DFT results

Compound; System; Functional; Remark; Result
reaction Si3H8* → SiH3SiH2* + SiH3* on Co/Si-terminated CoSi(100) precovered with 1.9 (Cp) per nm²; 1.56 nm² cell; RPBE//rev-vdW-DF2; -; "E_TS − E(separately adsorbed products) 1.23 eV; E_TS relative to the gas-phase reactant -1.01 eV"
reaction Ir(MeCp)(chd)* → Ir(chd)* + (MeCp)* on Ir(111) precovered with 5.6 CO per nm²; 1.61 nm² cell, chd: 1,3-cyclohexadiene; rev-vdW-DF2; "this method missed its lab check on clean surfaces' barriers; DFT didn't follow the whole path"; E_TS − E(separately adsorbed products) 3.49 eV
SiH3CH3* → SiH2CH3* + H* on Ni/Si-terminated NiSi(111) with 0.6 iPr-dad per nm²; 1.54 nm² cell, iPr-dad: 1,4-diisopropyl-1,4-diazabutadiene; rev-vdW-DF2; "this method missed its lab check on clean surfaces' barriers; the saddle is mainly another motion than the bond's breaking"; "E_TS − E(separately adsorbed products) 1.44 eV; E_TS relative to the gas-phase reactant -0.17 eV"